Computed values

Within r²SCAN+rVV10, kesterite-type Cu$_2$ZnGeTe$_4$ is found to have an electric field gradient (EFG) V$_{zz}$ at zinc nuclei of -0.15 ×10²¹ V/m², an asymmetry parameter of the electric field gradient at Zn of 0.00, an absolute value of eQV_zz/h at the zinc nucleus of 0.428 MHz, a highest pure quadrupole resonance frequency of zinc of 0.128 MHz, an electric field gradient (EFG) V$_{zz}$ at germanium nuclei of -0.01 ×10²¹ V/m² and an electric field gradient (EFG) V$_{zz}$ at tellurium nuclei of 43.7 ×10²¹ V/m².

VFeCoIr (space group Pmmm, no. 47) was studied in r²SCAN, where its electric field gradient (EFG) V$_{zz}$ at vanadium nuclei equals -1.35 ×10²¹ V/m², its asymmetry parameter of the electric field gradient at V equals 0.58, its absolute value of eQV_zz/h at the vanadium nucleus equals 1.69 MHz, its highest pure quadrupole resonance frequency of vanadium equals 0.350 MHz, its electric field gradient (EFG) V$_{zz}$ at iron nuclei equals -1.67 ×10²¹ V/m² and its asymmetry parameter of the electric field gradient at Fe equals 0.44.

cubic Sr2HfIrO6 (space group Fm-3m) was studied in r²SCAN, where its electric field gradient (EFG) V$_{zz}$ at strontium nuclei equals 0.00 ×10²¹ V/m², its electric field gradient (EFG) V$_{zz}$ at hafnium nuclei equals 0.00 ×10²¹ V/m², its electric field gradient (EFG) V$_{zz}$ at iridium nuclei equals 0.00 ×10²¹ V/m², its electric field gradient (EFG) V$_{zz}$ at oxygen nuclei equals 6.66 ×10²¹ V/m², its asymmetry parameter of the electric field gradient at O equals 0.00 and its absolute value of eQV_zz/h at the oxygen nucleus equals 4.12 MHz.

ScHf$_2$Zr$_5$ (space group I4/mmm, no. 139) was studied in r²SCAN, where its electric field gradient (EFG) V$_{zz}$ at scandium nuclei equals 0.64 ×10²¹ V/m², its asymmetry parameter of the electric field gradient at Sc equals 0.00, its absolute value of eQV_zz/h at the scandium nucleus equals 3.42 MHz, its highest pure quadrupole resonance frequency of scandium equals 0.734 MHz, its electric field gradient (EFG) V$_{zz}$ at hafnium nuclei equals -4.55 ×10²¹ V/m² and its asymmetry parameter of the electric field gradient at Hf equals 0.79.

Within r²SCAN, Nb$_3$Zn$_3$N (space group Fd-3m, no. 227) is found to have an electric field gradient (EFG) V$_{zz}$ at niobium nuclei of -5.61 ×10²¹ V/m², an asymmetry parameter of the electric field gradient at Nb of 0.04, an absolute value of eQV_zz/h at the niobium nucleus of 43.4 MHz, a highest pure quadrupole resonance frequency of niobium of 7.23 MHz, an electric field gradient (EFG) V$_{zz}$ at nitrogen nuclei of -0.11 ×10²¹ V/m² and an asymmetry parameter of the electric field gradient at N of 0.00.

GaAsO4 (space group I41md) was studied in r²SCAN, where its electric field gradient (EFG) V$_{zz}$ at gallium nuclei equals 3.75 ×10²¹ V/m², its asymmetry parameter of the electric field gradient at Ga equals 0.23, its absolute value of eQV_zz/h at the gallium nucleus equals 15.5 MHz, its highest pure quadrupole resonance frequency of gallium equals 7.82 MHz, its electric field gradient (EFG) V$_{zz}$ at arsenic nuclei equals 11.6 ×10²¹ V/m² and its asymmetry parameter of the electric field gradient at As equals 0.02.

Fe2P-type CoNiP was studied in r²SCAN, where its electric field gradient (EFG) V$_{zz}$ at cobalt nuclei equals 1.55 ×10²¹ V/m², its asymmetry parameter of the electric field gradient at Co equals 0.58, its absolute value of eQV_zz/h at the cobalt nucleus equals 15.7 MHz, its highest pure quadrupole resonance frequency of cobalt equals 3.25 MHz, its electric field gradient (EFG) V$_{zz}$ at nickel nuclei equals 2.55 ×10²¹ V/m² and its asymmetry parameter of the electric field gradient at Ni equals 0.70.

Within r²SCAN, Ag$_2$ZnSiS$_4$ (space group Pmn2$_1$, no. 31) is found to have an electric field gradient (EFG) V$_{zz}$ at silicon nuclei of 0.43 ×10²¹ V/m² and an asymmetry parameter of the electric field gradient at Si of 0.90.

Li$_4$ZnSeO$_6$ (space group C2, no. 5) was studied in r²SCAN, where its electric field gradient (EFG) V$_{zz}$ at zinc nuclei equals 3.16 ×10²¹ V/m², its asymmetry parameter of the electric field gradient at Zn equals 0.44, its absolute value of eQV_zz/h at the zinc nucleus equals 9.33 MHz, its highest pure quadrupole resonance frequency of zinc equals 2.70 MHz, its electric field gradient (EFG) V$_{zz}$ at selenium nuclei equals -1.00 ×10²¹ V/m² and its asymmetry parameter of the electric field gradient at Se equals 0.51.

Within r²SCAN, V$_{12}$Sn$_3$As (space group Pmmm, no. 47) is found to have an electric field gradient (EFG) V$_{zz}$ at arsenic nuclei of -3.71 ×10²¹ V/m², an asymmetry parameter of the electric field gradient at As of 0.25, an absolute value of eQV_zz/h at the arsenic nucleus of 27.9 MHz and a highest pure quadrupole resonance frequency of arsenic of 14.1 MHz.

Within r²SCAN+rVV10, C$_7$H$_4$BrN (space group P2$_1$/c, no. 14) is found to have an electric field gradient (EFG) V$_{zz}$ at nitrogen nuclei of -8.06 ×10²¹ V/m², an asymmetry parameter of the electric field gradient at N of 0.14, an absolute value of eQV_zz/h at the nitrogen nucleus of 3.99 MHz, a highest pure quadrupole resonance frequency of nitrogen of 3.13 MHz, an electric field gradient (EFG) V$_{zz}$ at bromine nuclei of 75.7 ×10²¹ V/m² and an asymmetry parameter of the electric field gradient at Br of 0.08.

Within r²SCAN, Cu6OF11 (space group P1) is found to have an electric field gradient (EFG) V$_{zz}$ at oxygen nuclei of -16.9 ×10²¹ V/m², an asymmetry parameter of the electric field gradient at O of 0.69, an absolute value of eQV_zz/h at the oxygen nucleus of 10.5 MHz and a highest pure quadrupole resonance frequency of oxygen of 2.91 MHz.